Computed values

a single Co adatom on Ir(111) under 1.5% of biaxial compression was studied in r2SCAN+rVV10, where its closest Ir separation at the energetically most favourable adsorption site equals 2.45 angstrom, its height h at the preferred adsorption site, above the top atom of the clean surface equals 1.90 angstrom, its Bader charge at the most stable site equals 0.50 e, its magnitude of the adatom's Hirshfeld magnetic moment (spin only) at the lowest-energy site equals 2.22 μ_B and its ΔE_hcp-fcc equals -0.014 eV.